At the r²SCAN+rVV10 level, BeS (beryllium monosulfide) in P-3m1, #164 shows a C11 of 172 GPa, a C12 of 48.8 GPa, a C13 of 6.0 GPa, a C33 of 35.1 GPa, a C44 of 6.0 GPa and a C14 of 0.6 GPa.